DFT results

a substrate-free HfO2 film 5 cation layers thick, cut parallel to the (100) plane of the non-polar Pbcn crystal (indices based on a 4.9 × 5.7 × 5.2 Å unit cell, bare surfaces) was studied in r²SCAN+rVV10 (remark: not checked against measurements; the k-mesh can miss a band edge), where its IP (average of both sides) equals 7.70 eV, its E_ea averaged over the two sides equals 3.20 eV and its calculated band gap (counting any surface states) equals 4.5 eV.

the aqueous reaction H2O2 + H12Si6 (SMILES [SiH2]1[SiH2][SiH2][SiH2][SiH2][SiH2]1) → H2O + H12OSi6 (SMILES O1[SiH2][SiH2][SiH2][SiH2][SiH2][SiH2]1) (1 M undissociated species in pure water, implicit solvent only) was studied in r²SCAN-D4/SMD//B3LYP-D4 (remark: checked against only a few measurements), where its free-energy change ΔG from reactants to products at 25 °C equals -464.4 kJ/mol.

A surface Si atom (bonded to 3 Si, and to Si of the adsorbate; level with the adsorbate-free surface's top heavy atom) beside the adsorbed product of the step Si-H* + SiCl4 → Si-SiCl3* + HCl on H/Si(100)-(2×1) (1 ML, one H per dimer atom) (surface coverage 0.85 nm⁻²) was studied in PBEsol ΔSCF on r²SCAN+rVV10 geometries (remark: its lab check passed, but had no case like this; the product may have lower forms), where its Si 2p3/2 binding energy (referenced to the vacuum level of the adsorbate-free surface, calibrated to one measured line) equals 104.19 eV and its ΔE_B(Si 2p3/2) relative to the substrate line equals 0.20 eV.

Within r²SCAN on r²SCAN+rVV10 geometries, a C atom (bonded to H, 2 C and Ru; one of 9 alike) of intact adsorbed RuCp2 on Ir(111) with a quarter monolayer of O adsorbed at fcc hollows in a (2×2) pattern (surface coverage 0.98 nm⁻²) (remark: partly dissociated, with a bond stretched by over 18%; the hole is probably overscreened in this small cell) is found to have a final-state partial charge on C from Bader analysis, including the charge of the core hole of -1.25 e and a Bader electrons gained by the adsorbate upon core-hole creation (overestimates the charge transfer) of 0.57.

Within transition-state theory on r²SCAN+rVV10, the reaction SiH2(NEt2)2 → SiH(NEt2)2* + H* (SiH2(NEt2)2 = bis(diethylamino)silane) at a full inhibitor layer of aniline (bound by aniline → C6H6N* + ½ H2; 1.9 per nm²), less one molecule per cell, on bare Ru(0001) (1.57 nm² cell, gas at 10 Pa) (remark: not checked against measurements; from a constrained structure, not a true saddle; with estimated vibrations) is found to have a log10(k_rev/s⁻¹) at 250 °C of 11.1 and a log10 of the reactive uptake coefficient at 250 °C of 0.0.

Al- and Ta-codoped o-Hf0.5Zr0.5O2 (Pca2₁), Al at 6.25% and Ta at 6.25% of the cation sublattice ((001)-oriented film at -2% biaxial strain, single Hf14Zr14Al2Ta2O64 special quasirandom structure) was studied in r²SCAN+rVV10, where its V/N_cation equals 32.17 Å3, its average polar anion displacement relative to the fluorite structure equals 0.280 Å and its mean biaxial stress (tension positive) equals -9.3 GPa.

a slab model of the tetragonal Hf0.5Zr0.5O2 (101) surface (P42/nmc, free-standing, 5 cation layers) (indices defined for lattice constants 3.6, 3.6, 5.2 Å, hafnium and zirconium occupying alternate planes, double-sided adsorption with 1 NH3 per side in a 45 Å² cell) was studied in r²SCAN on r²SCAN+rVV10 geometries (remark: not checked against measurements), where its bulk energy of the parent phase with respect to monoclinic P21/c bulk equals 114.1 meV per cation.

MoO2F2 + AlH(CH3)2 → MoH(O)2F + Al(CH3)2F (gas-phase ligand exchange) was studied in ωB97X-D3(BJ), where its ΔS_r(T = 298 K, P = 1 bar) equals 10.4 J/(mol K) and its ΔZPVE from reactants to products equals 2.4 kJ/mol.